First-principles data

With r2SCAN+rVV10, harmonic, we obtain for Rb5K4Pt2C4I5 (C2/m) a lowest zone-centre optical mode frequency calculated with r2SCAN (negative if imaginary) of 9 1/cm, a r2SCAN maximum zone-center phonon frequency without the nonanalytic correction of 1851 1/cm, a lowest r2SCAN vibrational frequency among modes that double the unit cell (negative for an imaginary mode) of 5 1/cm and a highest frequency in the r²SCAN phonon dispersion of 1851 1/cm. Calculations on Ba8Sc2Cr4Hf5V2As2O20 (P4/mmm) with r2SCAN (remark: the magnetic order is undecided) yield a largest atomic magnetic moment of 2.67 μB, a μ0M of 0.15 T and a Fermi-level spin polarization magnitude of 27 %.